Calculated properties

SnGe2SiTe8 (space group P-4) was studied in MACE-MPA-0 (machine-learned potential), where its second-order elastic constant C44 equals 10.26 GPa, its ν_VRH equals 0.310, its polycrystalline P-wave velocity equals 2.116 km s⁻¹, its transverse sound velocity vt of the polycrystalline aggregate equals 1.111 km s⁻¹ and its Debye temperature derived from elastic moduli equals 111.8 K. WMoPtAl (space group F-43m) was studied in DFT (PBEsol), where its second-order elastic constant C44 equals 97.58 GPa, its ν_VRH equals 0.382, its polycrystalline P-wave velocity equals 4.879 km s⁻¹, its transverse sound velocity vt of the polycrystalline aggregate equals 2.134 km s⁻¹ and its Debye temperature derived from elastic moduli equals 290.8 K. KZn4Sb3 (space group P4/mmm) was studied in MACE-MPA-0 (machine-learned potential), where its second-order elastic constant C44 equals 4.39 GPa, its ν_VRH equals 0.415, its polycrystalline P-wave velocity equals 2.495 km s⁻¹, its transverse sound velocity vt of the polycrystalline aggregate equals 0.952 km s⁻¹ and its Debye temperature derived from elastic moduli equals 106.8 K. Mg3CdZn2Se6 (space group P3m1) was studied in PET-MAD-S 1.6+D3(BJ) (machine-learned potential), where its second-order elastic constant C44 equals 15.29 GPa, its ν_VRH equals 0.340, its polycrystalline P-wave velocity equals 4.222 km s⁻¹, its transverse sound velocity vt of the polycrystalline aggregate equals 2.079 km s⁻¹ and its Debye temperature derived from elastic moduli equals 237.4 K.